Calculated properties

HSE06 (partly with r2SCAN force constants) + T-matrix gives a substitutional Pd impurity at the C site in 4H-SiC (4H host, defect with net charge +2 on the hexagonal carbon lattice site) (remark: not checked against measurements; the defect's scattering is probably a little low; a charged defect's resonance can depend on the cell's size; from a small supercell, whose images affect the defect strongly) a lowest resonance frequency of phonon scattering from scattering phase shifts, sharp and broad resonances alike of 1.7 THz.